Computed values

crystal & symmetry & case & functional & remark & result & experiment \\
\hline
Sn4MnTe5 & I4, no. 79 & (110)-oriented surface, 13.8 Å film & HSE12s & not the ground state & maximum local spin moment 4.712 μB & - \\
InGa7As2Sb6 & P1 & neutral Ga vacancy (site 6 of 7), 32-atom cell, from the pure elements & DFT-PBEsol & doubtful & formation energy E_f 2.2 eV & - \\
Pt3MgO8 & R-3m, no. 166 & - & r2SCAN+D3(BJ) & - & length of lattice vector a 6.173 Å; unit cell dimension c 12.74 Å; ρ_calc 8.738 g/cc; mean distance to the closest neighbouring atom 1.994 Å; average interlayer distance d 4.247 Å & - \\
KAg2PSe4 & I-42m & (100) surface, 6.8 Å film & hybrid DFT (HSE06) & - & mean distance to the closest neighbouring atom 2.471 Å; slab thickness between the outermost nuclei 6.230 Å; shortest interatomic distance d_min 2.197 Å & - \\
hexagonal Co3N & - & boron atom occupying a nitrogen lattice site, 1 in 6 & DFT-PBEsol & - & substitutional energy 0.2 eV & - \\
KCsS & P4/nmm, no. 129 & (100)-oriented surface, 12.6 Å film & HSEsol & - & EA 1.0 eV & - \\
Zn4Pd3Mg2 & C2/m, no. 12 & (010)-oriented surface, 7.8 Å film & hybrid DFT (HSE06) & - & calculated energy band gap 0.0 eV & - \\
Zr8Ti3HfN4 & C2/m, no. 12 & - & SevenNet-l3i5 (machine-learned potential) & - & atomic volume 17 Å^3/atom & - \\
MnO2 & I4/m & (110) surface, 20.6 Å film & hybrid DFT (HSE06) & not the ground state & EA 6.9 eV & MnO2 (β, P42/mnm): electron affinity = 5.29 eV (pyrolytic, n-type, high vacuum after heat treatment) \\
Cu2CdGeSeTe3 & Cm & (010) surface, 4.3 Å film & N12 & - & EA 3.8 eV & - \\
Ti2GeN & R-3m & - & r2SCAN+SOC & - & mean density of states in a window of roughly ±0.2 eV centred on EF 0.614 states/eV per atom; average Fermi velocity 4.140 10⁵ m/s & - \\
PtTmP & P-6m2, no. 187 & neutral phosphorus antisite on the platinum site, 24-atom cell, from the pure elements & hybrid DFT (HSE06) & doubtful: it includes the strain energy of another functional's geometry & formation energy E_f -5.4 eV & - \\